Simulation summary

r²SCAN+rVV10 predicts that MoF6 adsorbed on a full inhibitor layer of ethanol (bound by EtOH → C2H5O* + ½ H2; 6.7 per nm²), less one molecule per cell, on pristine W(110) (1.48 nm² cell) (remark: the adsorbed precursor is ionized, so this holds only at about one per cell; the reference layer relaxed to a lower form) has a closest F···H contact, F of the molecule to H of an inhibitor of 2.19 Å, a height of the precursor's Mo relative to the undisturbed layer's topmost non-H atom of 1.7 Å and a net Bader charge of the adsorbed molecule of -0.96 e.